DFT results

Calculations on L12 ScGa3 [Pm-3m] with DFT-PBEsol (remark: doubtful) yield a Fermi velocity averaged over the Fermi surface of 6.174 10⁵ m/s.
Calculations on wurtzite zinc monosulfide [P63mc] (biaxially strained by -0.75% in the (0001) plane) with DFT-PBEsol yield a wavenumber of the lowest-lying optical phonon at the Brillouin zone centre (negative if imaginary) of 68.40 cm^-1, a direction-averaged lattice contribution to the thermal conductivity at 300 K of 43.67 W/m-K, a lattice thermal conductivity perpendicular to the c axis at 300 K of 43.15 W/m-K, a c-axis lattice thermal conductivity at 300 K of 44.71 W/m-K and an isotropic average of the lattice thermal conductivity tensor at 300 K in the absence of isotopic disorder of 50.22 W/m-K. When ZnS (cubic, F-43m) is measured, the thermal conductivity is 27 W/(m K) (single crystal, undoped). When unstrained ZnS (F-43m) is measured, the thermal conductivity is 27 W/(m K) (m-ZnS grade). When unstrained ZnS (wurtzite, P63mc) is measured, the thermal conductivity is 27 W/(m K) (in the basal plane).
Calculations on ordered Sc0.5In0.5N [P-4m2] with mBJ yield an electron effective mass m* of 0.35 m0.
With LDA (VWN), we obtain for LaZn [Pm-3m] (-1% biaxial strain in the (110) plane) a computed Eg of 0.0 eV. In the lab, unstrained LaZn (B2, Pm-3m) shows a band gap of 0 eV (a metal, no gap).